r2SCAN run on Ba2Pd (space group R-3m) finished: density = 4.55 g/cm3, formation energy with respect to competing phases = -21 meV atom⁻¹, cohesive energy = 3.18 eV atom⁻¹, Fermi-level density of states = 0.47 per eV per atom
HSE06 run on Be₂OsSi (space group F4̄3m) finished: density = 9.05 g/cm3
r2SCAN run on M'-type TaLuO₄ finished: density = 9.73 g/cm3, formation energy with respect to competing phases = -63 meV atom⁻¹, cohesive energy = 7.43 eV atom⁻¹; vs measured: TaLuO4 (phase not stated): density 9.75 g/cm³
r2SCAN+rVV10 run on AgLi₃Te₄ (space group Pnma) finished: density = 5.10 g/cm3, formation energy with respect to competing phases = 43 meV atom⁻¹, cohesive energy = 2.89 eV atom⁻¹
r2SCAN run on TlAuC₄N₄ (space group I4₁/a) finished: density = 4.36 g/cm3, cohesive energy = 5.03 eV atom⁻¹
r2SCAN+D4 run on HgOHF (space group P2₁2₁2₁) finished: density = 7.80 g/cm3, formation energy with respect to competing phases = -22 meV atom⁻¹
r2SCAN+D4 run on C3SeCl (space group Pma2) finished: density = 2.86 g/cm3, formation energy with respect to competing phases = 380 meV atom⁻¹
r2SCAN run on cubic Laves phase Al₂Ho finished: density = 6.12 g/cm3, formation energy with respect to competing phases = -93 meV atom⁻¹, Fermi-level density of states = 0.65 per eV per atom; vs measured: density 6.095 g/cm³ (X-ray density)
r2SCAN run on GaIr₃YSi (space group Imma) finished: density = 12.74 g/cm3, formation energy with respect to competing phases = 16 meV atom⁻¹, cohesive energy = 6.39 eV atom⁻¹, Fermi-level density of states = 0.37 per eV per atom
r2SCAN+rVV10 run on LiAlCl4 (space group I-4) finished: density = 1.96 g/cm3, formation energy with respect to competing phases = 5 meV atom⁻¹, cohesive energy = 3.72 eV atom⁻¹
r2SCAN run on ZnTeO₃ (space group P2₁/c) finished: density = 5.42 g/cm3, formation energy with respect to competing phases = 10 meV atom⁻¹, cohesive energy = 3.77 eV atom⁻¹; vs measured: ZnTeO3 (Pbca): density 5.31 g/cm³ (experimental, not X-ray density)
r2SCAN run on Ga₂Sr (space group P6/mmm) finished: density = 4.90 g/cm3, formation energy with respect to competing phases = -55 meV atom⁻¹, cohesive energy = 3.09 eV atom⁻¹, Fermi-level density of states = 0.38 per eV per atom
r2SCAN+rVV10 run on BaRaSb (space group I4/mmm) finished: density = 6.01 g/cm3, formation energy with respect to competing phases = 31 meV atom⁻¹, cohesive energy = 3.27 eV atom⁻¹, Fermi-level density of states = 0.42 per eV per atom
r2SCAN+D4 run on AlSbO₃ (space group P3̄1m) finished: density = 3.69 g/cm3, formation energy with respect to competing phases = 20 meV atom⁻¹
r2SCAN+rVV10 run on TaCsS₃ (space group P6₃mc) finished: density = 4.96 g/cm3, formation energy with respect to competing phases = 13 meV atom⁻¹, cohesive energy = 5.03 eV atom⁻¹
r2SCAN+rVV10 run on GaInPS (space group P3̄m1) finished: density = 4.39 g/cm3, formation energy with respect to competing phases = 63 meV atom⁻¹, cohesive energy = 3.62 eV atom⁻¹